Calculated properties

Ga2PSb [P3m1, no. 156], ordered P3m1 structure with 38% unlike-atom pairs by r2SCAN -> energy relative to the P3m1 order with 25% unlike pairs 1.738 meV/atom